DFT results

LAK on r²SCAN geometries run on low-density amorphous structure of InGaZnO₄ at 4.75 grams per cubic centimetre, Ga atom (bonded to 4 O; 3.81 Å from the defect) at interstitial H (charge -1; as a hydroxyl; nearest metals Zn at 2.4 Å, In at 2.7 Å, In at 2.8 Å, Zn at 2.9 Å and In at 2.9 Å) (remark: such values missed their lab check; a learned potential made the glass; metals trap two of the electrons, and in HSE06 such forms are almost never as stable as charge +1; includes a lasting rearrangement of the glass) finished: ⁷¹Ga NMR quadrupolar coupling parameter C_Q = 29.6 MHz